LAK run on CaMg2PBi [P3m1], +3.6% biaxial strain in the (11-20) plane finished: volume = 27.4 Å^3/atom
PBE+D3(BJ) run on Au [#229] finished: calculated electronic band gap = 0.00 eV [expt.: Au (phase not stated): band gap = 0 eV (a metal, no gap)]